Calculated properties

When CsZr2As2(100) (I4/mmm, #139) (d_slab = 9.1 Å) is calculated with GGA-PBEsol, the work function is 3.5 eV.
We ran rev-vdW-DF2 on a slab cut parallel to the (11-20) plane of NiAl (thickness ≈ 8 Å, indexed as {110} in the underlying cubic cell, In substituted for the outermost Al) and found that its work function is 4.4 eV.
When the (001) surface of SeS (P4/mmm) (13.7 Å film) is calculated with PW91, the work function is 5.1 eV.
When a 2D sheet of Cd2AsI (P3m1, #156) (3-layer stack) is calculated with DFT-LDA (remark: doubtful), the work function is 4.2 eV.